Within PBEsol, orthorhombic Nb3AsP2 (Imm2, #44) is found to have a formation enthalpy of -0.99 eV/atom.

Within MEAM (force field), a (001) slab of monoclinic Fe2Co2Ni (C2/m, #12) (5.5 Å film) is found to have a γ_surf of 2.28 J m-2.

A (10-10) slab of hexagonal YGaPb (P-62m, #189) (13.3 Å film) was studied in LDA (remark: doubtful), where its electronic DOS in a window of about ±0.2 eV centered on the Fermi energy equals 0.661 states/eV per atom.

A (10-10) slab of hexagonal IrCo (P63/mmc, #194) (4.6 Å film) was studied in PBE (remark: not the ground state), where its mean NN distance equals 2.519 angstrom, its extent of the slab's atomic coordinates along the surface normal equals 3.360 angstrom and its min. internuclear distance equals 2.519 angstrom.

The neutral V(N) defect (site 6 of 8) in monoclinic GeSi2N4 (Pm, #6) (28-atom cell) was studied in PBEsol (remark: doubtful), where its total spin moment per cell equals 0.403 Bohr magnetons and its maximum local spin moment equals 0.053 Bohr magnetons.

Within rev-vdW-DF2, a two-dimensional crystal of monoclinic Hf3S2Se2Te2 (C2/m, #12) (1 layer) is found to have a mean NN distance of 2.653 angstrom, an out-of-plane distance between the outermost atoms of 3.809 angstrom, a lattice constant a of 3.776 angstrom and a unit-cell parameter b of 19.53 angstrom.

Within r²SCAN, the neutral V(Ti) defect (site 1 of 2) in rhombohedral ordered Zr0.4Ti0.6N (R-3m, #166) (40-atom cell) is found to have a mean radial shift ⟨Δr⟩ of the defect's first neighbours (negative if inward) of 0.099 angstrom and a largest displacement magnitude among host-lattice atoms of 0.113 angstrom.

Within PBEsol, the Ga(Si) defect (site 1 of 2) in tetragonal ScSi2NbO8 (I-4m2, #119) (1 in 6) is found to have a calculated widest gap in the density of states around E_F of 2.910 eV and a calculated electronic gap between occupied and empty levels of 0.000 eV.

monoclinic ordered Si1.5Ge0.5CO2 (C2, #5) was studied in PBE+D3(BJ) (remark: doubtful), where its m_h* (harmonic average over directions) equals 1.035 m₀.

The Cd(In) defect (next to 2 N) in tetragonal In4NSb3 (P-4m2, #115) (12.5% Cd) was studied in PBEsol, where its electronic DOS in a window of about ±0.4 eV centered on the Fermi energy equals 0.243 states/eV per atom.

The Se(C) defect in trigonal Nb2WCN2 (P3m1, #156) (1 in 4) was studied in PBE, where its electronic DOS in a window of about ±0.4 eV centered on the Fermi energy equals 0.199 states/eV per atom.

Within revPBE+D3, a (11-20) slab of rhombohedral ordered Cd0.4Zn0.6S0.8Te0.2 (R3m, #160) (6.1 Å film) (remark: doubtful: it includes the strain energy of another functional's geometry) is found to have a γ_surf of 0.53 J m-2.